orthorhombic HfCuGe(001) surface [Pnma, no. 62] by the study of adsorption in HSE06+D4 (starting from r²SCAN's structures) -> adsorption energy of oxygen from HSE06 with the D4 dispersion correction -2.49 eV
NbRuB [Pmma] by r²SCAN+rVV10 -> net magnetization 0.00 μ_B/atom